First-principles data

Co-Ni-Cu compound CoNi2Cu (Pmm2); MACE-MPA-0 (machine-learned potential); bulk modulus B: 183 GPa
Ni-Cu-Al compound NiCu2Al3 (P-3m1); DFT (PBEsol); bulk modulus B: 144 GPa